Computed values

When Mg2GeSiN4 (I-42m) is calculated with hybrid DFT (HSE06), the heat of formation is -0.82 eV per atom.
When Mn2Ru3Al4 (P-3m1) is calculated with DFT (r2SCAN), the minimum anti-site pair energy is -0.51 eV.
We ran r²SCAN+U on Ac3CoO6 (P21/c) and found that its heat of formation is -2.93 eV per atom.
We ran r²SCAN+rVV10 on Tb2Mg (I4/mmm) and found that its elongation of the Wulff shape is 1, its Wulff shape flatness is 1.03, its proportion of the equilibrium particle surface occupied by the dominant facet type is 38 %, its weighted surface energy of the Wulff shape is 1.10 J m-2, its formation energy at a particle size of 5 nm is 0.189 eV per atom and its equilibrium morphology sphericity is 0.95.
We ran an optimally tuned hybrid (PBE-based) on K3CuS2 (R-3c) and found that its tuned short-range Fock exchange fraction α is 33.0 % and its position variance ⟨r²⟩ − ⟨r⟩² of the tuning Wannier function is 5.12 Å².
We ran r²SCAN+rVV10 on a neutral I vacancy in AuAsI (P-1) and found that its total magnetic moment change ΔM upon vacancy formation is 1 μB.
When a (100)-oriented surface of ordered Hg0.25Zn0.75S (Pmn21) is calculated with r²SCAN+rVV10, the specific surface energy is 0.55 J m-2.
When Zn2SnO4 (zinc orthostannate) (I-42d) is calculated with r²SCAN+rVV10, the density ρ is 6.17 g cm⁻³, the formation energy with respect to competing phases is 150 meV per atom and the atomization energy per atom is 4.24 eV per atom. Experimentally, Zn2SnO4 (spinel, Fd-3m) has a density of 6.393 g/cm³ (X-ray density).
We ran the study of a defect in HSE06 (with r²SCAN's lattice and size correction) on Co replacing Al (Co_Al) in CdAlSbSe (R3m) and found that its defect acceptor ionization energy E_A − E_V calculated with HSE06 is 0.41 eV and its HSE06-calculated depth ΔE of the deepest defect level from the closer of E_c and E_v is 0.41 eV.
We ran hybrid DFT (HSE06) on MgAl2GeN4 (I-42m) and found that its calculated smallest direct band-gap energy E_g,dir is 4.73 eV, its density ρ is 3.90 g cm⁻³ and its formation energy with respect to competing phases is 41 meV per atom.
When Co3O2F4 (P21/c) is calculated with r²SCAN+rVV10, the density ρ is 5.02 g cm⁻³, the formation energy with respect to competing phases is 20 meV per atom and the atomization energy per atom is 4.58 eV per atom.
When HfIrCu (Cmcm) is calculated with DFT (r2SCAN), the atomic volume is 16.1 Å³ per atom.
We ran HSE06 with spin-orbit coupling on NaSn3P3 (Pmc21) and found that its difference between the direct and fundamental band gaps (HSE06+SOC) is 0.25 eV and its E_g(HSE06) − E_g(HSE06+SOC) is 0.00 eV.
We ran r²SCAN+rVV10 on the (001) surface of Cs2TeO4 (Pnma) and found that its specific surface energy is 0.30 J m-2.
We ran DFT (r2SCAN) on a neutral missing Ti atom (v_Ti) in La2ZnTiO6 (lanthanum zinc titanate) (P21/c) and found that its total magnetic moment change ΔM upon vacancy formation is 0.00 μB.
We ran hybrid DFT (HSE06) on KHoO2 (R-3m) (remark: 4f levels left out) and found that its calculated band gap E_g is 5.58 eV.
When Sr8Ca18HgO27 (R-3m) is calculated with G0W0 with spin-orbit coupling, the calculated band gap E_g is 4.28 eV.
We ran DFT (r2SCAN) on Fe6Zn2C (Fm-3m) and found that its bulk modulus K is 162 GPa.
When Al8As7N (F-43m) is calculated with DFT (r2SCAN), the heat of formation is -0.59 eV per atom.
We ran DFT (r2SCAN) on PbGa8Si7O28 (P1) and found that its bulk modulus K is 119 GPa.
When Zr5FeSb3 (P63/mcm) is calculated with DFT (r2SCAN), the maximum local magnetic moment is 2.42 μB, the magnetic polarization J is 0.00 T, the abs((N_↑ − N_↓)/(N_↑ + N_↓)) at E_F is 0.00 % and the energy gain of the FM state over the most stable alternative spin configuration is -10 meV per magnetic atom.
When interstitial P in Zn4Te3Se (P-43m) is calculated with the study of a defect (r²SCAN+rVV10, against HSE06's band edges), the energy of formation of the defect with the Fermi energy at the gap centre, in the growth limit that favours it is 2.54 eV and the interstitial formation energy at mid-gap (elemental reference) is 2.54 eV.
We ran DFT (r2SCAN) on Pt7Ag4 (C2/m) and found that its total magnetic moment per atom is 0.00 Bohr magnetons per atom.
When Ag3BiTe4 (P-1) is calculated with hybrid DFT (HSE06), the calculated smallest direct band-gap energy E_g,dir is 0.60 eV and the calculated fundamental gap including spin–orbit effects is 0.11 eV.